First-principles data

Formula, Symmetry, System, Functional, Remark, "Spectral width of the emission at T = 0 K (e⁻ capture, initial q = -1) [eV]"
monoclinic HfO2, P21/c, "Cd on Hf's site, net spin 1 μB at charge -1 and 0 μB at charge -2", HSE06, one charge is never the lowest (negative U); such values missed their lab check, 0.56